First-principles data

crystal, space group, case, functional, remark, result
hexagonal FeSe, -, "(10-10) facet, 9.9 Å thick", DFT (PBE), -, average DOS within approximately ±0.2 eV of the Fermi level 1.101 states/eV per atom; spin polarization around the Fermi energy -31.82 %; maximum local spin moment 2.644 μB
Ti4CN, No. 119, -, DFT (PBEsol), -, average DOS within approximately ±0.2 eV of the Fermi level 0.526 states/eV per atom
Ag2CuSn, No. 11, "(010) facet, 6.8 Å thick", DFT (PBEsol), -, average DOS within approximately ±0.2 eV of the Fermi level 0.353 states/eV per atom
CrB-type NbB, No. 63, "(001) facet, 6.3 Å thick", DFT (PBEsol), -, average DOS within approximately ±0.2 eV of the Fermi level 0.346 states/eV per atom
RuAl, -, "(110) surface slab, thickness ≈ 8 Å", DFT (PBE), -, average DOS within approximately ±0.2 eV of the Fermi level 0.876 states/eV per atom
ZrTiSi2, No. 31, -, DFT (LDA), -, average DOS within approximately ±0.2 eV of the Fermi level 0.308 states/eV per atom
AgAl, -, "(11-20) surface slab, thickness ≈ 9 Å", PBE+D3(BJ), doubtful, average DOS within approximately ±0.2 eV of the Fermi level 0.436 states/eV per atom
SnGe, P63/mmc, -, DFT (PBE), -, average DOS within approximately ±0.2 eV of the Fermi level 0.520 states/eV per atom; mean Fermi velocity ⟨v_F⟩ 9.757 10⁵ m/s
CaAl2C2, No. 10, "(110) facet, 10.0 Å thick", DFT (PBE), -, average DOS within approximately ±0.2 eV of the Fermi level 0.217 states/eV per atom
CuO, P42/mmc, -, PBE+D3(BJ), -, average DOS within approximately ±0.2 eV of the Fermi level 0.534 states/eV per atom; mean Fermi velocity ⟨v_F⟩ 3.138 10⁵ m/s
Ta, Im-3m, "(001) surface, 13.1 Å film", DFT (PBE), -, average DOS within approximately ±0.2 eV of the Fermi level 0.959 states/eV per atom
Sr, -, "(311) surface slab, about 8 Å thick, with cesium in place of the outermost strontium", DFT (PBE), -, average DOS within approximately ±0.2 eV of the Fermi level 1.346 states/eV per atom
MgNi2Ga, No. 225, "(110) facet, 8.3 Å thick", DFT (PBEsol), -, average DOS within approximately ±0.2 eV of the Fermi level 0.508 states/eV per atom
AuCuSn2, P-3m1, "(11-20) surface, 4.2 Å film", DFT (PBEsol), -, average DOS within approximately ±0.2 eV of the Fermi level 0.499 states/eV per atom
PdNiSi, No. 189, -, DFT (r2SCAN), -, average DOS within approximately ±0.2 eV of the Fermi level 0.239 states/eV per atom
Hf2TiC3, P-3m1, "(10-10) surface, 8.3 Å film", DFT (r2SCAN), -, average DOS within approximately ±0.2 eV of the Fermi level 0.485 states/eV per atom